Simulation summary

When Cd$_{2}$MgS$_{3}$ (space group Immm, no. 71) (+3% shear strain between [010] and [001]) is calculated with DFT-PBEsol, the softest optical mode frequency at q = 0 (negative if unstable) is 78.42 1/cm, the lattice thermal conductivity (κ$_{xx}$ + κ$_{yy}$ + κ$_{zz}$)/3 at 300 K is 2.830 W/m·K and the average κ$_{L}$ at 300 K (isotopically pure) is 2.841 W/m·K.
We ran r2SCAN+D4 on Lu$_{2}$Ba$_{2}$O$_{5}$ (space group P4/mmm, no. 123) (+1.5% biaxial strain in the (001) plane) and found that its softest optical mode frequency at q = 0 (negative if unstable) is 13.82 1/cm, its mean clamped-ion dielectric constant is 4.017, its long-wavelength refractive index n$_{∞}$ averaged over polarisation directions is 2.004 and its birefringence Δn (n$_{e}$ − n$_{o}$) is 0.038.
When Sn$_{2}$AgSb (space group R$\bar{3}$m, no. 166) is calculated with PET-OMat-S (machine-learned potential), the softest optical mode frequency at q = 0 (negative if unstable) is 72.27 1/cm.
When MgSc$_{2}$Se$_{4}$ (space group R3m, no. 160) is calculated with SevenNet-l3i5 (machine-learned potential), the softest optical mode frequency at q = 0 (negative if unstable) is 46.42 1/cm.
We ran MEAM (force field) on FePd (iron palladium) (space group I4$_{1}$/amd, no. 141) (+1% biaxial strain in the (001) plane, other dimensions held) and found that its softest optical mode frequency at q = 0 (negative if unstable) is 131.0 1/cm.
We ran PET-OMAD-S (machine-learned potential) on tetragonal Mg2NaAlTe4 (space group No. 121) and found that its softest optical mode frequency at q = 0 (negative if unstable) is 36.45 1/cm.
When SnAu$_{2}$Mg (space group Pm, no. 6) is calculated with DFT-PBEsol, the softest optical mode frequency at q = 0 (negative if unstable) is 48.09 1/cm.
When Mg$_{2}$LiNaI$_{6}$ (space group Cm, no. 8) is calculated with DFT-PBEsol, the softest optical mode frequency at q = 0 (negative if unstable) is 20.78 1/cm, the mean clamped-ion dielectric constant is 3.699 and the long-wavelength refractive index n$_{∞}$ averaged over polarisation directions is 1.923.
When spinel nickel orthogermanate (+1% biaxial strain in the (001) plane) is calculated with DFT-r2SCAN, the softest optical mode frequency at q = 0 (negative if unstable) is 160.0 1/cm.
We ran DFT-PBEsol on NbKS$_{2}$ (space group P6$_{3}$/mmc, no. 194) and found that its softest optical mode frequency at q = 0 (negative if unstable) is 53.20 1/cm, its lattice thermal conductivity (κ$_{xx}$ + κ$_{yy}$ + κ$_{zz}$)/3 at 300 K is 13.06 W/m·K, its κ$_{L}$ (⊥ c, 300 K) is 16.67 W/m·K, its κ$_{L}$ along the c axis at 300 K is 5.850 W/m·K and its average κ$_{L}$ at 300 K (isotopically pure) is 13.42 W/m·K.
We ran DFT-r2SCAN on Sr$_{2}$SSe (space group R3m, no. 160) and found that its softest optical mode frequency at q = 0 (negative if unstable) is 93.56 1/cm, its lattice thermal conductivity (κ$_{xx}$ + κ$_{yy}$ + κ$_{zz}$)/3 at 300 K is 4.737 W/m·K, its κ$_{L}$ (⊥ c, 300 K) is 5.029 W/m·K, its κ$_{L}$ along the c axis at 300 K is 4.152 W/m·K and its average κ$_{L}$ at 300 K (isotopically pure) is 4.820 W/m·K.
When BaZnGa (space group P-6m2) is calculated with vdW-DF3-opt1, the softest optical mode frequency at q = 0 (negative if unstable) is 78.76 1/cm.
We ran PET-OMAD-S+D3(BJ) (machine-learned potential) on CaZn3W4O16 (space group P2) and found that its softest optical mode frequency at q = 0 (negative if unstable) is 63.30 1/cm.
We ran PET-OMat-S (machine-learned potential) on ZrZnCu4 (space group F-43m) (on the lattice of ZrAuCu4) and found that its softest optical mode frequency at q = 0 (negative if unstable) is 91.16 1/cm.
We ran DFT-r2SCAN on PtNb$_{5}$ (space group Cmmm, no. 65) and found that its softest optical mode frequency at q = 0 (negative if unstable) is 90.39 1/cm.
When MoWS$_{4}$ (space group Amm2, no. 38) is calculated with rVV10, the softest optical mode frequency at q = 0 (negative if unstable) is 141.3 1/cm.
When 1T-TiTe2 (space group P-3m1) (+4.5% shear strain between [1-100] and [11-20]) is calculated with rVV10, the softest optical mode frequency at q = 0 (negative if unstable) is 93.91 1/cm.
When Mg2ScZn (space group P4mm) is calculated with DFT-PBEsol, the softest optical mode frequency at q = 0 (negative if unstable) is 137.1 1/cm, the phonon-limited basal-plane resistivity at 300 K is 17.83 μΩ cm, the c-axis electron-phonon resistivity at 300 K is 23.19 μΩ cm, the electron-phonon mass enhancement parameter λ is 0.319 and the electron mean free path at 300 K is 6.470 nm.
When In$_{2}$Rh (space group P4/mmm, no. 123) (on the lattice of CoIn2) is calculated with BEEF-vdW, the softest optical mode frequency at q = 0 (negative if unstable) is 93.59 1/cm.
We ran DFT-PBEsol on SnPd$_{2}$Cu (space group Fm$\bar{3}$m, no. 225) and found that its softest optical mode frequency at q = 0 (negative if unstable) is 126.5 1/cm.
When CuPtMo$_{2}$ (space group Pmm2, no. 25) is calculated with DFT-r2SCAN, the softest optical mode frequency at q = 0 (negative if unstable) is 83.38 1/cm.
When hexagonal hafnium diboride (+3% uniaxial strain along [11-20], other dimensions held) is calculated with PET-OMAD-S (machine-learned potential), the softest optical mode frequency at q = 0 (negative if unstable) is 386.9 1/cm.
When omega-phase titanium is calculated with GFN1-xTB (tight binding), the softest optical mode frequency at q = 0 (negative if unstable) is -45.05 1/cm.
When ZnNiPtAl (space group I$\bar{4}$m2, no. 119) is calculated with DFT-PBEsol, the softest optical mode frequency at q = 0 (negative if unstable) is 99.80 1/cm, the phonon-limited basal-plane resistivity at 300 K is 6.733 μΩ cm, the c-axis electron-phonon resistivity at 300 K is 3.405 μΩ cm, the electron-phonon mass enhancement parameter λ is 0.204 and the electron mean free path at 300 K is 25.02 nm.